Calculated properties

With r2SCAN, we obtain for Cu3Ag (C2/c) a ρ × λ (worst axis) of 8.93 ×10⁻¹⁶ Ω m².

With r2SCAN+rVV10, we obtain for CaAgSb (P63mc) an energy offset between the first and second valence bands of 0.00 eV.

With r2SCAN, we obtain for Mg$_{2}$FeRh$_{4}$Ge (P4/mmm) (remark: metallic, and in good metals electrons carry most of the heat) a K/μ of 1.94, a speed of longitudinal sound waves of 5.85 km s⁻¹, a v$_{t}$ of 3.23 km s⁻¹, a mean sound velocity v$_{m}$ of 3.60 km s⁻¹, a Debye temperature of 446 K and a minimum lattice contribution to the thermal conductivity of 1.2 W/m·K.

Calculations on TaIrAl (I4mm) with r2SCAN yield an absorption cross section per unit volume of a small sphere in water from 400 to 700 nm of 9.6 μm²/μm³ and an absorption cross section per unit volume of a small sphere in water from 700 to 1350 nm of 6.0 μm²/μm³.

With r2SCAN, we obtain for Zr2AgN (Cmcm, orthorhombic) a ρ × λ (worst axis) of 37.4 ×10⁻¹⁶ Ω m².

With r2SCAN, we obtain for Hf$_{6}$MnZn$_{5}$ (Immm) a net magnetic moment μ of 0.00 μB/atom.

With r2SCAN, we obtain for α-Sr$_{2}$P$_{2}$O$_{7}$ a n(P 3p) per atom summed over filled states of 1.1, a band center ε_3p − E$_{VBM}$ of occupied P states of -4.99 eV, a n(O 2p) per atom summed over filled states of 5.1 and a band center ε_2p − E$_{VBM}$ of occupied O states of -2.58 eV.

Calculations on AgMgCr$_{2}$O$_{8}$ (C2/m) with HSE06 yield a computed direct gap E$_{g}$^dir of 1.96 eV.